Calculated properties

Calculations on monoclinic fergusonite lutetium niobate with r2SCAN yield a crystallographic density Dx of 7.74 g cm⁻³, a decomposition energy ΔEd (compound minus competing phases) of -105 meV atom⁻¹ and an atomization energy per atom of 7.11 eV atom⁻¹.
In experiments on BaO2 (I4/mmm), the density is 5.43 g/cm³ (tetragonal). Calculations on tetragonal barium peroxide (space group No. 139) with r2SCAN yield a crystallographic density Dx of 5.65 g cm⁻³, a decomposition energy ΔEd (compound minus competing phases) of -208 meV atom⁻¹ and an atomization energy per atom of 4.66 eV atom⁻¹.
With r2SCAN+rVV10, we obtain for Li2AuBi (space group No. 216) a crystallographic density Dx of 9.25 g cm⁻³, a decomposition energy ΔEd (compound minus competing phases) of 23 meV atom⁻¹, an atomization energy per atom of 2.85 eV atom⁻¹ and a density of states at the Fermi level of 0.10 per eV per atom.
Calculations on Th2Ir2In (space group No. 127) with r2SCAN yield a crystallographic density Dx of 13.83 g cm⁻³, a decomposition energy ΔEd (compound minus competing phases) of 31 meV atom⁻¹, an atomization energy per atom of 6.63 eV atom⁻¹ and a density of states at the Fermi level of 0.58 per eV per atom.
With r2SCAN, we obtain for Ta4Co3Sn4 (space group P-43m) (no spin) a crystallographic density Dx of 11.34 g cm⁻³, an atomization energy per atom of 5.43 eV atom⁻¹ and a density of states at the Fermi level of 0.29 per eV per atom.
Calculations on Rb4Au5 (space group R-3m) with PBEsol yield a crystallographic density Dx of 7.74 g cm⁻³ and a density of states at the Fermi level of 0.34 per eV per atom.
Calculations on tantalum oxynitride (space group No. 62) with r2SCAN yield a crystallographic density Dx of 12.76 g cm⁻³, a decomposition energy ΔEd (compound minus competing phases) of 259 meV atom⁻¹ and an atomization energy per atom of 7.12 eV atom⁻¹.
Calculations on DyB2O4Cl (space group No. 2) with r2SCAN+rVV10 yield a crystallographic density Dx of 4.81 g cm⁻³ and a decomposition energy ΔEd (compound minus competing phases) of 42 meV atom⁻¹.